{"compound": "AlEt3 adsorbed on fluorinated anatase TiO2(101), with 5.2 terminal F and 5.2 bridging F per nm²", "system": "associative (non-dissociative) adsorption at 0.86 nm⁻²", "method": "r2SCAN+rVV10", "remark": "the gap nearly closes, so it's sensitive to the cell and method; at best metastable, as a reacted form is lower in r2SCAN+rVV10", "shortest bond from adsorbate Al to surface F [Å]": 1.77, "largest change in Al-C bond length on adsorption [Å]": 0.295, "largest change in C-C bond length on adsorption [Å]": -0.051, "largest change in C-H bond length on adsorption [Å]": -0.010}